Simulation summary

formula & space group & case & theory & remark & result \\
\hline
tetragonal W$_{3}$MoCu$_{2}$Co$_{10}$ & P4/mmm & at 5 GPa & PBEsol & doubtful: a reported test of magnetic order or of stability may not show what is said of it & maximum local spin moment 0.552 μ_B \\
In3B2As5 & Imm2 & -1.5% biaxial strain in the (100) plane & r2SCAN & - & calculated minimum vertical band gap 0.340 eV \\